Calculated properties

near-interface V_O–H complex for HfO2/SiO2 on Si(001) in model 2, d = 1.0 Å from interface 1 (upper Si(001)/a-SiO2 interface) into amorphous SiO2 by DFT (r2SCAN) (remark: one site in one model; not checked against measurements) -> binding energy (positive if bound) relative to interstitial H 2.7 Å into the amorphous SiO2 (Fermi level at the VBM of Si) -0.13 eV, binding energy (positive if bound) relative to interstitial H 2.7 Å into the amorphous SiO2 (Fermi level at mid-gap of Si) 0.07 eV, binding energy (positive if bound) relative to interstitial H 2.7 Å into the amorphous SiO2 (Fermi level at the CBM of Si) -0.31 eV